Task: estimate the HSE06 result for H interstitial near the o-Hf0.5Zr0.5O2(100)/a-Al2O3 interface (amorphous Al2O3 layer, 5.4 Å away from interface 2, bonded to 1 oxygen when the charge is +1 and to 2 aluminum when it is -1) (remark: one site in one model; its depth differs with its charge; this method missed its lab check).
Answer: U_eff (q = 0) -3.34 eV

Q: What does HSE06 give for C on O's site with added H near the interface of amorphous Al2O3 on β-Ga2O3(-201) (0.8 Å into the β-Ga2O3 from interface 1) (remark: one site in one model; a metastable level; the passivant doesn't stay bonded at the defect; includes a wider rearrangement of the stack; this method missed its lab check)?
A: The (+4/+3) charge transition level above the VBM of β-Ga2O3 is 2.09 eV and the (+3/+2) charge transition level above the VBM of β-Ga2O3 is 3.87 eV.

Q: What does PBEsol give for SnS-structured monolayer SiTe (undistorted form, lattice and atoms fully relaxed) (remark: not checked against measurements; the gap closes away from the polar form, so it's sensitive to the k-mesh; the gap closes, so it's sensitive to the k-mesh)?
A: The total-energy difference E − E(polar) is 29.39 meV per 4-atom cell.

Q: What does r2SCAN on r2SCAN+rVV10 geometries give for a Cl atom (bonded to Al of the surface) of the adsorbed product of the step BCl3 → BCl2* + Cl* on bare Al(111) (coverage 0.91 per nm²) (remark: the product may have lower forms)?
A: The ground-state QTAIM charge of Cl is -0.82 e, the atoms-in-molecules (AIM) charge on Cl with the core vacancy present and its charge counted is -0.10 e and the change in adsorbate Bader electron population from the ground state to the core-hole state (overestimates electron transfer) is 0.37.

Q: What does HSE06 give for a Mg(Al)-Mg(Al) pair in AlN (charge -1, spin 1/2, about Cs symmetry, nucleus: Mg with 4 N at 1.99 to 2.14 Å, part of the defect, 2.14 Å from the atom with the most spin) (remark: the isotropic part lacks core polarization)?
A: The A_iso(²⁵Mg) is 4.97 MHz and the anisotropic ²⁵Mg hyperfine coupling constant b (A∥ = a + 2b) is -1.78 MHz.

Task: estimate the HSE06 result for zinc substituting for silicon near the interface of amorphous SiO2 on amorphous InGaZnO4 (at a depth of 2.1 Å in amorphous SiO2 from interface 2, 4-fold coordinated by O) (remark: one site in one model; a metastable level; includes a wider rearrangement of the stack; involves a charge at which the stack's own anions bond to each other; not converged with the cell's size; this method missed its lab check).
Answer: (0/-1) charge transition level above the VBM of amorphous InGaZnO4 1.91 eV, trap depth below the conduction band of amorphous InGaZnO4, 0/-1 transition 0.72 eV, (0/-1) charge transition level above the VBM of amorphous SiO2 2.92 eV and trap depth below the conduction band of amorphous SiO2, 0/-1 transition 4.55 eV

Q: What does r2SCAN ΔSCF on r2SCAN+rVV10 geometries give for a surface C atom (bonded to 3 Si, and to Hf of the adsorbate; level with the adsorbate-free surface's top heavy atom) beside intact adsorbed HfCl4 on bare (11-20) face of 4H-SiC (adsorbate coverage of 0.93 per nm²) (remark: its lab check passed, but had no case like this)?
A: The BE(C 1s) relative to E_vac of the surface prior to adsorption (single-line experimental calibration) is 288.18 eV, the binding energy offset of the carbon 1s photoemission peak from the substrate's own peak is 0.37 eV, the C 1s core-level shift excluding final-state screening, relative to the same line of the substrate is 0.39 eV and the final-state contribution to the C 1s core-level shift relative to the substrate peak is -0.02 eV.

Q: What does rev-vdW-DF2 give for the band of the bend of OH bonded to Hf and Si (one mode per cell) at the reacting site before the step O-Hf(OMe)3* + H2O → O-Hf(OH)(OMe)2* + MeOH (earlier: Hf(OMe)4 monomer binds at O-H and loses OMe as MeOH) on α-cristobalite SiO2(101) with 4.9 single silanols per nm² (1.6 nm² cell) (remark: such values missed their lab check in r2SCAN+rVV10)?
A: The harmonic normal-mode frequency is 947 1/cm.

Q: What does r2SCAN ΔSCF give for an O atom (neighbours Zn at 1.94 Å (which has 4 O), Zn at 1.97 Å (4 O), Zn at 1.98 Å (4 O), Zn at 2.05 Å (3 O); 2.85 Å from the defect) at an O vacancy (charge 0; the missing O was bonded to 4 Zn; nearest metals Zn at 1.3 Å, Zn at 1.7 Å, Zn at 1.8 Å, Zn at 2.9 Å and Zn at 3.5 Å) in a-GaZnO (Ga:Zn = 1:5) (remark: not checked against measurements; a learned potential made the glass)?
A: The O 1s BE shift vs. mean O BE of the defect-free film is -0.44 eV.

Task: estimate the harmonic transition-state theory on rev-vdW-DF2 result for the CO2* → CO* + O* elementary reaction on Si-terminated ZrSi2 ((021) facet, axes c < a < b) (remark: this method missed its lab check on barriers).
Answer: log10 k_fwd (s⁻¹) at 200 °C 9.7, log10 k_fwd (s⁻¹) at 300 °C 10.3, log10 k_fwd (s⁻¹) at 400 °C 10.8, lg(k_rev/s⁻¹) at 300 °C, site-normalised, unit coverages -0.6 and log10 of the probability of reaction per surface impingement from the gas at 300 °C -0.1

Task: estimate the r2SCAN on HSE06 geometries result for a Hf(Zr)-Ta(Zr) pair in monoclinic ZrO2 (charge 0, spin 1/2, about C1 symmetry, nucleus: O with 1 Ta at 2.01 Å and 2 Zr at 2.10 to 2.16 Å, 2.01 Å from the atom with the most spin) (remark: in a test radical the isotropic part was over 25% off the all-electron value).
Answer: a_iso(¹⁷O) 1.26 MHz and A_dip(¹⁷O) (A∥ = A_iso + 2A_dip) -2.21 MHz

Q: What does r2SCAN give for cubic ZnS (F-43m) containing 4.0×10²⁰ cm⁻³ substitutional Br on S sites (1.56% site fraction) (periodically repeated neutral dopants, lattice constants fixed at the undoped r2SCAN values, no SOC) (remark: the same calculation in HSE06 missed its lab check)?
A: The Moss–Burstein shift from rigid-band filling of the pure host to the same electron concentration is 0.794 eV, the m*_e,opt of the undoped host in the RBA at matched carrier density is 0.360 m₀ and the unscreened intraband plasma energy ħω_p of the dopant-free host with the Fermi level rigidly shifted to the same electron density is 1.24 eV.